PaHS2 (R3m) by r2SCAN+rVV10 → volume per atom 19.6 A^3/atom